Calculated properties

When MnScO3 (hexagonal YMnO3 type, P63cm) is measured, the ordered moment is 4 μB (for Mn, approximate, neutron diffraction). According to GGA-PBEsol, MnScO3 [P21/c, monoclinic] (remark: not the ground state) has a maximum local spin moment of 3.628 Bohr magnetons.
According to rev-vdW-DF2+SOC, C10H10FeN4O10 [P-1] (at 3 GPa) has a maximum local spin moment of 3.571 Bohr magnetons and a maximum magnitude of the site-projected orbital moment of 0.167 Bohr magnetons.